First-principles data

[PBEsol ΔSCF on r2SCAN+rVV10 geometries] adsorbate-free CoSi2(111) cut to expose an intact Si-Co-Si sandwich layer, Cl atom (in Cl5W; bonded to W; Cl-W 2.37 Å) of reacted WCl6 (split into Cl5W (on Co and Si) and Cl (on Si)), adsorbate coverage of 0.91 per nm² (remark: its lab check passed, but had no case like this; other products may be lower; a charge-transfer final state, so the main line may lie higher): core-level Cl 2p3/2 binding energy (from the Fermi level, calibrated to one measured line) = 197.44 eV
[RPBE ΔSCF on r2SCAN+rVV10 geometries] bare θ-TaN(0001), ending in Ta, Cl atom (bonded to 3 Ta of the surface; one of 3 alike) of reacted MoCl5 (split into Cl2Mo (on Ta) and 3 × Cl (on Ta)), adsorbate coverage of 1.12 per nm² (remark: its lab check passed, but had no case like this; the surface is metastable, as it has a lower form; other products may be lower): core-level Cl 2p3/2 binding energy (from the Fermi level, calibrated to one measured line) = 200.19 eV
[r2SCAN ΔSCF on r2SCAN+rVV10 geometries] adsorbate-free Cu (111) facet, Cl atom (bonded to 3 Cu of the surface) of the adsorbed product of the step AlCl3 → AlCl2* + Cl*, adsorbate coverage of 1.14 per nm² (remark: its lab check passed, but had no case like this; the product may have lower forms): core-level Cl 2p3/2 binding energy (from the Fermi level, calibrated to one measured line) = 198.30 eV
[r2SCAN ΔSCF on r2SCAN+rVV10 geometries] adsorbate-free Co (0001) facet, Cl atom (in BCl2; bonded to B, and to Co of the surface; one of 2 alike) of the adsorbed product of the step BCl3 → BCl2* + Cl*, adsorbate coverage of 1.19 per nm² (remark: its lab check passed, but had no case like this; the product may have lower forms): core-level Cl 2p3/2 binding energy (from the Fermi level, calibrated to one measured line) = 199.11 eV
[RPBE ΔSCF on r2SCAN+rVV10 geometries] adsorbate-free Mo (110) facet, Cl atom (bonded to 3 Mo of the surface; one of 4 alike) of reacted GeCl4 (split into Ge (on Mo) and 4 × Cl (on Mo)), adsorbate coverage of 0.89 per nm² (remark: its lab check passed, but had no case like this; other products may be lower): core-level Cl 2p3/2 binding energy (from the Fermi level, calibrated to one measured line) = 199.33 eV
[r2SCAN ΔSCF on r2SCAN+rVV10 geometries] clean bixbyite Y2O3(111) surface, Cl atom (bonded to 3 Y of the surface) of reacted SiMe3Cl (split into C3H9Si (on O and Y) and Cl (on Y)), adsorbate coverage of 0.52 per nm² (remark: its lab check passed, but had no case like this; other products may be lower): core-level Cl 2p3/2 binding energy (from the vacuum level of the adsorbate-free surface, calibrated to one measured line) = 203.21 eV
[HSE06 ΔSCF on r2SCAN+rVV10 geometries] bare amorphous Al2O3 substrate, Cl atom (bonded to Zr; 3.9 Å above the adsorbate-free surface's top heavy atom) of intact adsorbed ZrCl4, adsorbate coverage of 0.90 per nm² (remark: its lab check passed, but had no case like this; one small patch, and a learned potential made the glass; at best metastable, as a reacted form is lower): core-level Cl 2p3/2 binding energy (from the vacuum level of the adsorbate-free surface, calibrated to one measured line) = 204.14 eV
[HSE06 ΔSCF on r2SCAN+rVV10 geometries] bare In0.5Ga0.5As(110), Cl atom (bonded to Hf, and to Ga of the surface) of intact adsorbed HfCl4, coverage 0.69 per nm² (remark: its lab check passed, but had no case like this; the alloy is an ordered stand-in): core-level Cl 2p3/2 binding energy (from the vacuum level of the adsorbate-free surface, calibrated to one measured line) = 203.78 eV
[HSE06 ΔSCF on r2SCAN+rVV10 geometries] amorphous SiO2 bearing 4.1 OH groups per square nanometer, Cl atom (in Cl2Sn; bonded to Sn; one of 2 alike) of the adsorbed product of the step O-H* + O-SnCl3* → (O)2SnCl2* + HCl (earlier: SnCl4 binds at O-H and loses Cl as HCl), adsorbate coverage of 0.69 per nm² (remark: its lab check passed, but had no case like this; one small patch, and a learned potential made the glass; the surface is metastable, as it has a lower form; the product may have lower forms): core-level Cl 2p3/2 binding energy (from the vacuum level of the adsorbate-free surface, calibrated to one measured line) = 205.69 eV
[PBEsol ΔSCF on r2SCAN+rVV10 geometries] bare Ir(111), Cl atom (bonded to W, and to Ir of the surface; one of 4 alike) of intact adsorbed WCl6, coverage 0.98 per nm² (remark: its lab check passed, but had no case like this; at best metastable, as a reacted form is lower): core-level Cl 2p3/2 binding energy (from the Fermi level, calibrated to one measured line) = 198.30 eV
[HSE06 ΔSCF on r2SCAN+rVV10 geometries] clean AlN(10-10), Cl atom (in Cl3Ti; bonded to Ti, and to Al of the surface; Cl-Ti 2.49 Å, Cl-surface Al 2.27 Å) of the adsorbed product of the step TiCl4 → TiCl3* + Cl*, adsorbate coverage of 1.08 per nm² (remark: its lab check passed, but had no case like this; the product may have lower forms): core-level Cl 2p3/2 binding energy (from the vacuum level of the adsorbate-free surface, calibrated to one measured line) = 204.91 eV
[HSE06 ΔSCF on r2SCAN+rVV10 geometries] clean monoclinic HfO2(-111) slab, Cl atom (bonded to Ta, and to Hf of the surface; one of 2 alike) of intact adsorbed TaCl5, adsorbate coverage of 0.76 per nm² (remark: its lab check passed, but had no case like this): core-level Cl 2p3/2 binding energy (from the vacuum level of the adsorbate-free surface, calibrated to one measured line) = 204.01 eV
[r2SCAN ΔSCF on r2SCAN+rVV10 geometries] adsorbate-free Rh (111) facet, Cl atom (bonded to In, and to Rh of the surface; one of 3 alike) of intact adsorbed InCl3, adsorbate coverage of 1.01 per nm² (remark: its lab check passed, but had no case like this; at best metastable, as a reacted form is lower): core-level Cl 2p3/2 binding energy (from the Fermi level, calibrated to one measured line) = 197.68 eV
[PBEsol ΔSCF on r2SCAN+rVV10 geometries] bixbyite-phase In2O3(111) after hydroxylation, with 3.4 OH/nm² in bridging positions, Cl atom (in Cl3Hf; bonded to Hf; accepting an H bond from O; one of 2 alike) of reacted HfCl4 (split into Cl3Hf (on In and O) and Cl (on In)), adsorbate coverage of 0.56 per nm² (remark: its lab check passed, but had no case like this; other products may be lower): core-level Cl 2p3/2 binding energy (from the vacuum level of the adsorbate-free surface, calibrated to one measured line) = 202.74 eV
[r2SCAN ΔSCF on r2SCAN+rVV10 geometries] clean Ge(100)-p(2×2) surface with asymmetric dimers, Cl atom (bonded to Ge of the surface; one of 2 alike) of reacted GeCl4 (split into Cl2Ge (on Ge) and 2 × Cl (on Ge)), adsorbate coverage of 0.78 per nm² (remark: its lab check passed, but had no case like this; other products may be lower): core-level Cl 2p3/2 binding energy (from the vacuum level of the adsorbate-free surface, calibrated to one measured line) = 202.88 eV
[HSE06 ΔSCF on r2SCAN+rVV10 geometries] fluorinated wurtzite-phase ZnO(10-10) carrying 11.9 F/nm², Cl atom (bonded to 2 Zn of the surface) of reacted AlCl3 (split into AlCl2 (on F and O) and Cl (on Zn)), adsorbate coverage of 0.75 per nm² (remark: its lab check passed, but had no case like this; the surface is metastable, as it has a lower form; other products may be lower): core-level Cl 2p3/2 binding energy (from the vacuum level of the adsorbate-free surface, calibrated to one measured line) = 205.69 eV